DFT results

formula; space group; case; method; remark; result
BaGa; I4/mmm, tetragonal; -; r2SCAN; doubtful: the cells may differ in a second way, such as a distortion that only some of them made, so their differences needn't come from the stated change; DOS within ~0.4 eV of E_F 0.705 states/eV per atom
Hf₃RhCu₂Al₃; P31m, trigonal; -; r2SCAN; -; "unit-cell parameter a 6.481 angstrom; c lattice constant 4.046 angstrom"
copper(I) dicyanamide; Cmcm, orthorhombic; Ir-on-Cu substitution (Ir_Cu), 1 out of 6; r2SCAN+D3(BJ); -; "unit-cell parameter a 3.349 angstrom; cell length b 5.721 angstrom; c lattice constant 15.98 angstrom; mean dopant–neighbour distance over the 2 closest atoms 1.909 angstrom; volume change per atom -0.858 %"
Hf₅Fe₄Al; P4/mmm, tetragonal; -; PET-OMat-S (machine-learned potential); without LO-TO splitting; highest Γ-point phonon frequency 279 cm⁻¹